Q: What does DFT-r2SCAN give for MgPd4Ga3 (R-3m)?
A: The elastic constant (C11) is 213 GPa, the elastic constant (C12) is 119 GPa, the elastic constant (C13) is 96.5 GPa, the elastic constant (C33) is 215 GPa, the elastic constant (C44) is 31.5 GPa and the elastic constant (C14) is -13.0 GPa.